First-principles data

Formula  Symmetry  System  Functional  Remark  E_form [eV]
YLuLa2O6  #6  neutral vacancy on the lanthanum sublattice (site 1 of 2), relative to the pure elements, supercell of 30 atoms  r2SCAN+D3(BJ)-ATM  doubtful: it includes the strain energy of another functional's geometry  12.83
ReNa5O6  #12  neutral vacancy on the sodium sublattice (site 2 of 3), relative to the pure elements, supercell of 36 atoms  MACE-MPA-0+D3(BJ) (machine-learned potential)  -  3.24
Ti3NbHf2C6  #12  neutral vacancy on the carbon sublattice (next to 2 Hf, 1 Nb and 3 Ti), relative to the pure elements, supercell of 24 atoms  r²SCAN  doubtful: it includes the strain energy of another functional's geometry  1.48
Ta2O5 (tantalum pentoxide)  #55  neutral vacancy on the oxygen sublattice (site 1 of 3), 28-site supercell, μ_Ta at the Ta-rich limit  PBEsol  -  2.15
Al3GaAs3Sb  #160  neutral vacancy on the gallium sublattice, relative to the pure elements, supercell of 32 atoms  PBE  doubtful: it includes the strain energy of another functional's geometry  2.68
GaAlInN3  P3m1  neutral N interstitial, 24-atom cell, from the pure elements  LAK  doubtful: it includes the strain energy of another functional's geometry  3.79
Be2Zn3S4Se  R3m  neutral S vacancy (site 4 of 4), 40-atom cell, from the pure elements  PBEsol  -  3.66
Al2AsSb  #156  neutral antisite aluminum on the arsenic sublattice, relative to the pure elements, supercell of 36 atoms  SevenNet-l3i5+D3(BJ) (machine-learned potential)  -  2.48
PtSnS2Se2  #10  neutral antisite platinum on the selenium sublattice, relative to the pure elements, supercell of 24 atoms  rev-vdW-DF2  -  1.17
W7Ti  #10  neutral antisite tungsten on the titanium sublattice, 32-site supercell, μ_Ti at the Ti-rich limit  r²SCAN  doubtful: it includes the strain energy of another functional's geometry  0.16
Ge3SiO8  #71  neutral vacancy on the oxygen sublattice (site 3 of 3), relative to the pure elements, supercell of 36 atoms  MACE-MPA-0 (machine-learned potential)  -  4.58
MoNbS4  #164  neutral antisite sulfur on the molybdenum sublattice, relative to the pure elements, supercell of 36 atoms  PBE+D3(BJ)  -  5.90